DFT results

crystal	symmetry	functional	mass density [g/cm³]	average distance from each atom to its closest neighbor [Å]	lattice constant a [Å]	lattice parameter c [Å]	avg. distance from Nb to its 6 NNs [Å]
Nb2SSeTe2	P3m1	rev-vdW-DF2	6.416	2.630	3.527	13.26	2.676